Computed values

At the r2SCAN level, a free-standing wire, 0.44 nm across and running along [110], of RhSi (rhodium monosilicide) (P213, no. 198) (8 atoms per unit cell, composition Rh4Si4, T = 300 K, transport along the wire axis) (remark: not checked against measurements; partly reconstructed from the ideal cut; magnetic here, unlike the bulk, perhaps spuriously; another spin state competes; another spin state is nearly tied, and may conduct very differently) shows a ballistic conductance G_b of 1.38 G₀, a specific ballistic conductance G_b/A of 0.690 ×10¹⁵ S/m², a per-area ballistic conductance ratio (G/A)/(G/A)_bulk of 7.03, a conductivity relative to bulk at the same constant relaxation time of 11.7 and a ratio of majority-spin to total ballistic conductance of 36 %. At the PBEsol on rescaled r²SCAN geometries level, a free-standing 1.3 nm diameter [100] nanowire of HfSi2 (Cmcm) (30 atoms per repeat, as Hf10Si20, 300 K, current along the wire) (remark: not checked against measurements; partly reconstructed from the ideal cut) shows a Sharvin conductance at a Fermi-level offset of -0.2 eV of 3.55 G₀, a Sharvin conductance at a Fermi-level offset of -0.1 eV of 2.45 G₀, a Sharvin conductance at a Fermi-level offset of +0.1 eV of 5.70 G₀ and a Sharvin conductance at a Fermi-level offset of +0.2 eV of 5.88 G₀. At the r2SCAN level, a free-standing 1.07 nm diameter [0001] nanowire of Ti (P63/mmc) (24 atoms per repeat, 300 K, current along the wire) (remark: not checked against measurements; magnetic here, unlike the bulk, perhaps spuriously; functionals differ widely on its moments) shows a Sharvin conductance at a Fermi-level offset of -0.2 eV of 5.92 G₀, a Sharvin conductance at a Fermi-level offset of -0.1 eV of 3.49 G₀, a Sharvin conductance at a Fermi-level offset of +0.1 eV of 6.23 G₀ and a Sharvin conductance at a Fermi-level offset of +0.2 eV of 7.84 G₀.